{"compound": "near-interfacial H_i defect in the a-Al₂O₃/single-layer MoS₂ heterostructure", "system": "within amorphous Al₂O₃, 2.4 Å off interface 1, attached to 1 O in charge state q = +1, to 1 H in charge state q = -1", "method": "HISS", "remark": "one site in one model; one charge is only metastable; its depth differs with its charge; the same calculation in HSE06 missed its lab check", "energy separation from the monolayer MoS₂ VBM up to the (+1/0) transition level [eV]": 4.65}
{"compound": "S on O's site near the interface of amorphous HfO2 on monolayer MoS2", "system": "1.4 Å into the amorphous HfO2 from interface 2, at a site bonded to 3 Hf", "method": "HISS", "remark": "one site in one model; a metastable level in HSE06; includes a wider rearrangement of the stack; not converged with the cell's size; an unsure charge correction; the same calculation in HSE06 missed its lab check", "energy separation from the monolayer MoS₂ VBM up to the (+6/+5) transition level [eV]": 0.45}
{"compound": "an O vacancy near the interface of amorphous SiO2 on monolayer MoS2", "system": "6.1 Å into the amorphous SiO2 from interface 1, at a site bonded to 2 Si", "method": "HISS", "remark": "one site in one model; the same calculation in HSE06 missed its lab check", "energy separation from the monolayer MoS₂ VBM up to the (+2/0) transition level [eV]": 0.47}